Calculated properties

1. gas-phase dissociation InMeF(dmp) → InMe(dmp) + F, dmp: 3-dimethylaminopropyl: ωB97M-V//ωB97X-D3(BJ) (remark: not checked against measurements) bond dissociation energy at 0 K 5.48 eV
2. SiF2(NCO)(g) dissociating to SiF2(g) and NCO(g): CCSD(T)//ωB97X-D3(BJ) (remark: not checked against measurements) bond dissociation energy at 0 K 2.96 eV
3. reaction CH2FCH2F(g) → CH2FCH2(g) + F(g), parent molecule: 1,2-difluoroethane: ωB97M-V//ωB97X-D3(BJ) (remark: not checked against measurements) bond dissociation energy at 0 K 4.79 eV
4. reaction SO2(OH)(g) → SO(OH)(g) + O(g): ωB97M-V//ωB97X-D3(BJ) (remark: not checked against measurements) bond dissociation energy at 0 K 3.71 eV
5. gas-phase dissociation ZrF3(NMe2) → ZrF3 + NMe2: r2SCAN-D4//ωB97X-D3(BJ) (remark: not checked against measurements) bond dissociation energy at 0 K 3.68 eV
6. gas-phase dissociation SiCl(OMe)3 → Si(OMe)3 + Cl: r2SCAN-D4//ωB97X-D3(BJ) (remark: not checked against measurements) bond dissociation energy at 0 K 5.03 eV
7. gas-phase dissociation GeMeBr → GeMe + Br: CCSD(T)//ωB97X-D3(BJ) (remark: not checked against measurements) bond dissociation energy at 0 K 3.53 eV
8. gas-phase dissociation MoCpBr → MoCp + Br: ωB97M-V//ωB97X-D3(BJ) (remark: not checked against measurements) bond dissociation energy at 0 K 4.61 eV